DFT results

Formula; Space group; System; Theory; Remark; Result
BaAuAl6; P4/mmm, tetragonal; neutral vacant aluminum site (9-fold site), periodic cell with 32 atoms; WC; -; electronic density of states near the Fermi level (within about 0.4 eV) 0.296 states/eV per atom
Y3Mn2Ni7; C2/m, monoclinic; -; HSEsol; -; "electronic density of states near the Fermi level (within about 0.4 eV) 0.389 states/eV per atom; spin polarisation near the Fermi level -19.35 %; max. atomic spin moment m_s 3.814 μB"
InAl2P2Sb; P3m1, trigonal; silicon-on-phosphorus substitution (next to 3 Al and 1 In), with 25% silicon; PBEsol+D3; -; electronic density of states near the Fermi level (within about 0.4 eV) 0.176 states/eV per atom
HfTaV; P3m1, trigonal; -; GGA-PBEsol; -; "electronic density of states near the Fermi level (within about 0.4 eV) 1.407 states/eV per atom; spin polarisation near the Fermi level -6.24 %; max. atomic spin moment m_s 0.381 μB"
PdAu2Cu4Sn5; P3m1, trigonal; manganese-on-copper substitution (site 1 of 4), substitution level 1/12; HSE12s; -; "electronic density of states near the Fermi level (within about 0.4 eV) 0.340 states/eV per atom; spin polarisation near the Fermi level -1.98 %; max. atomic spin moment m_s 4.248 μB"
Ru6Al5P; Immm; neutral Ru vacancy (next to 7 Al, 1 P and 6 Ru), 24-atom cell; optPBE-vdW; -; electronic density of states near the Fermi level (within about 0.4 eV) 0.523 states/eV per atom
YbB2; P6/mmm, hexagonal; neutral helium interstitial, periodic cell with 54 atoms; GGA-PBEsol; doubtful: the average over energy may be far from the value at the Fermi level itself, and can even change the other way; electronic density of states near the Fermi level (within about 0.4 eV) 2.712 states/eV per atom
Mg3Ag2Ga9; Immm, orthorhombic; lithium-on-silver substitution, with 16.7% lithium; r²SCAN; -; electronic density of states near the Fermi level (within about 0.4 eV) 0.270 states/eV per atom
Ir4Rh6NiPt3; P1; -; HSE; -; "electronic density of states near the Fermi level (within about 0.4 eV) 0.902 states/eV per atom; energy relative to the composition-weighted average of Ir2Rh3Pt2 and Ir2Rh3Ni2 in their C2/m forms -1.299 meV atom⁻¹"
Ir3Si; I4/mcm, tetragonal; bismuth-on-iridium substitution (12-fold site), substitution level 1/24; HSE; -; electronic density of states near the Fermi level (within about 0.4 eV) 0.338 states/eV per atom
Sr2Pt3AuSi4; P-4m2; neutral Pt-on-Au antisite, 40-atom cell; r2SCAN+SOC; -; electronic density of states near the Fermi level (within about 0.4 eV) 0.405 states/eV per atom
SrMg2Sn4; P-1, triclinic; -; r²SCAN; -; electronic density of states near the Fermi level (within about 0.4 eV) 0.364 states/eV per atom
Pd2CuSn; P4/mmm, tetragonal; neutral antisite palladium on the tin sublattice, periodic cell with 32 atoms; HSE; -; electronic density of states near the Fermi level (within about 0.4 eV) 0.249 states/eV per atom
Ti2WIn; P4/mmm, tetragonal; neutral antisite tungsten on the indium sublattice, periodic cell with 32 atoms; r²SCAN; -; electronic density of states near the Fermi level (within about 0.4 eV) 0.674 states/eV per atom
MoNi2Si3; R3m, rhombohedral; tungsten-on-molybdenum substitution, substitution level 1/4; HSE; -; electronic density of states near the Fermi level (within about 0.4 eV) 0.279 states/eV per atom
Hf2AgPdCu2; I4/mmm; -; HSE; -; "electronic density of states near the Fermi level (within about 0.4 eV) 0.295 states/eV per atom; energy relative to the composition-weighted average of HfPdCu and HfAgCu in their P4/mmm forms -22.20 meV atom⁻¹"
SrCuP; P-6m2; Ba substituting for Sr, 1 in 8; optB88-vdW; -; electronic density of states near the Fermi level (within about 0.4 eV) 0.250 states/eV per atom
FeSb2O6; P42/mnm, tetragonal; -; N12; -; "electronic density of states near the Fermi level (within about 0.4 eV) 0.251 states/eV per atom; spin polarisation near the Fermi level -87.04 %; max. atomic spin moment m_s 3.578 μB"
Y4Au3Al; Pmm2, orthorhombic; -; DFT-LDA; -; electronic density of states near the Fermi level (within about 0.4 eV) 0.881 states/eV per atom
Hf3Ni4As4; P1, triclinic; tin-on-arsenic substitution (site 1 of 4), substitution level 1/12; r2SCAN+SOC; -; electronic density of states near the Fermi level (within about 0.4 eV) 0.347 states/eV per atom
YZn2Al2; I4/mmm, tetragonal; indium-on-aluminum substitution, with 25% indium; HSE; -; electronic density of states near the Fermi level (within about 0.4 eV) 0.217 states/eV per atom
gamma-Ti3O5; -; -; GGA-PBEsol; -; electronic density of states near the Fermi level (within about 0.4 eV) 0.697 states/eV per atom
Ag12AlSn3; P4/mmm, tetragonal; gold-on-silver substitution (site 1 of 5), with 4.17% gold; r2SCAN+SOC; -; electronic density of states near the Fermi level (within about 0.4 eV) 0.287 states/eV per atom
CaPd2P2; P2/m, monoclinic; zirconium-on-calcium substitution, substitution level 1/6; HSE; -; electronic density of states near the Fermi level (within about 0.4 eV) 0.299 states/eV per atom
La5Si3O; Fmmm, orthorhombic; neutral vacant lanthanum site (14-fold site), periodic cell with 36 atoms; N12; -; electronic density of states near the Fermi level (within about 0.4 eV) 0.835 states/eV per atom
Zr6PtGe2; P31m, trigonal; neutral antisite platinum on the zirconium sublattice (4-fold site), periodic cell with 27 atoms; GGA-PBEsol; -; electronic density of states near the Fermi level (within about 0.4 eV) 0.863 states/eV per atom
Rh2NiAl4; R-3m, rhombohedral; -; GGA-PBEsol; -; electronic density of states near the Fermi level (within about 0.4 eV) 0.325 states/eV per atom
K4PtP2; R-3m; -; DFT-LDA; -; electronic density of states near the Fermi level (within about 0.4 eV) 0.645 states/eV per atom
SrNi3Al2; P6/mmm, hexagonal; -; vdW-DF-cx; -; electronic density of states near the Fermi level (within about 0.4 eV) 0.459 states/eV per atom
HfZrO; P21/c, monoclinic; -; GGA-PBEsol; -; electronic density of states near the Fermi level (within about 0.4 eV) 0.433 states/eV per atom
Rb2LiVCl6; R-3m, rhombohedral; thallium-on-rubidium substitution (site 1 of 2), substitution level 1/8; r2SCAN+D3(BJ); -; "electronic density of states near the Fermi level (within about 0.4 eV) 0.200 states/eV per atom; spin polarisation near the Fermi level 100 %; total spin magnetic moment of the cell 8 μB; max. atomic spin moment m_s 1.842 μB"
Mg4LaCu; P-62m; neutral Mg vacancy (next to 2 Cu, 2 La and 8 Mg), 54-atom cell; r²SCAN; -; electronic density of states near the Fermi level (within about 0.4 eV) 0.629 states/eV per atom